Simulation summary

monoclinic Mg3WO6 in P21/c, no. 14 | LAK (remark: doubtful: it includes the strain energy of another functional's geometry) | formation energy: -2.8 eV per atom
Mg2ZnSSe2 in Cmc21 | LDA (remark: doubtful: it includes the strain energy of another functional's geometry) | formation energy: -1.1 eV per atom
tetragonal MgLaY in I4mm, no. 107 | PET-MAD-S 1.6 (machine-learned potential) | formation energy: -0.1 eV per atom
tetragonal CaPd12Sn3 in P4/mmm, no. 123 | r²SCAN | formation energy: -0.5 eV per atom
rhombohedral AlSnS2 in R-3m, no. 166 | MACE-MPA-0 (machine-learned potential) | formation energy: -0.7 eV per atom
tetragonal Ti4Zr2Co5Rh in I4/mmm, no. 139 | MACE-MPA-0 (machine-learned potential) | formation energy: -0.4 eV per atom
trigonal Ba5Ta3NbO15 in P3m1, no. 156 | PBEsol | formation energy: -3.1 eV per atom
MgZn5STe5 in Pm | LDA (remark: doubtful: it includes the strain energy of another functional's geometry) | formation energy: -0.4 eV per atom
ScNbCo2Sb2 in Pmn21 | PBEsol | formation energy: -0.7 eV per atom
PbSnO3 in R-3 | HSE06 (remark: doubtful: it relaxed to a cell whose proportions differ from the given one's by over 8%) | formation energy: -1.4 eV per atom
monoclinic Sr2ZnPBi in P21/m, no. 11 | HSE06 | formation energy: -0.9 eV per atom
trigonal Hf6In2N in P-3m1, no. 164 | vdW-DF3-opt2 (remark: doubtful: it includes the strain energy of another functional's geometry) | formation energy: -0.6 eV per atom
LaRhPdP2 in P4/nmm | OFR2 (remark: doubtful: it includes the strain energy of another functional's geometry) | formation energy: -1.2 eV per atom
tetragonal RbKBrI in P4/mmm, no. 123 | r²SCAN | formation energy: -1.9 eV per atom
tetragonal AgLi2AsTe4 in I-42m, no. 121 | PET-OMat-S (machine-learned potential) | formation energy: -0.3 eV per atom
Na2H4BO4Cl in P4/nmm | SevenNet-l3i5 (machine-learned potential) | formation energy: -1.6 eV per atom